DFT results

MACE-MPA-0 (machine-learned potential) run on Ge2SeTe in R3m, no. 160 finished: Hill-averaged shear modulus GH = 12.49 GPa, Hill-averaged Young's modulus = 32.92 GPa, second-order elastic constant C11 = 75.19 GPa, second-order elastic constant C12 = 23.21 GPa, second-order elastic constant C13 = 20.29 GPa, second-order elastic constant C33 = 27.73 GPa
SevenNet-l3i5 (machine-learned potential) run on Mn3SnC in Cmcm, no. 63 finished: Hill-averaged shear modulus GH = 60.79 GPa, Hill-averaged Young's modulus = 161.9 GPa, max. Γ phonon freq. (computed cell) = 650.0 1/cm, Poisson's ratio (Voigt–Reuss–Hill average) = 0.332, longitudinal wave speed cL in a polycrystal = 5.534 km s⁻¹, speed of sound (shear waves, polycrystal) = 2.775 km s⁻¹
PET-OMat-S (machine-learned potential) run on Sr4Pd3AuZn4 in Pm finished: Hill-averaged shear modulus GH = 19.17 GPa, Hill-averaged Young's modulus = 50.87 GPa, max. Γ phonon freq. (computed cell) = 148.7 1/cm, mixing enthalpy with respect to Pnma SrPdZn and Pnma SrAuZn = 4.609 meV atom⁻¹, Poisson's ratio (Voigt–Reuss–Hill average) = 0.327, longitudinal wave speed cL in a polycrystal = 3.337 km s⁻¹
SevenNet-0 (machine-learned potential) run on Mn6Co5Pt in Immm finished: Hill-averaged shear modulus GH = 47.42 GPa, Hill-averaged Young's modulus = 130.7 GPa, Poisson's ratio (Voigt–Reuss–Hill average) = 0.378, longitudinal wave speed cL in a polycrystal = 5.254 km s⁻¹, speed of sound (shear waves, polycrystal) = 2.325 km s⁻¹, Debye temperature (elastic) = 332.9 K